Within PBEsol, W_2 on TiN(111):O, with O in all sites of the next N layer (adsorption only, no surface reaction) (remark: the same calculation in r2SCAN+rVV10 missed its lab check; rests on an intact structure that is metastable against reacting with the surface; an idealized termination) is found to have an energy of the heaped or upright form less the flat-lying form of 0.77 eV. Sb_6 adsorbed on F-covered α-cristobalite SiO2(101) (4.9 F/nm²) (adsorption only, no surface reaction) was studied in rev-vdW-DF2 (remark: the same calculation in r2SCAN+rVV10 missed its lab check; the flat form isn't level), where its energy of the heaped or upright form less the flat-lying form equals -1.77 eV. Within rev-vdW-DF2, Cu2/H-Si(111), with one H on every top Si atom (adsorption only, no surface reaction) (remark: the same calculation in r2SCAN+rVV10 missed its lab check; rests on an intact structure that is metastable against reacting with the surface) is found to have an energy of the heaped or upright form less the flat-lying form of 0.25 eV.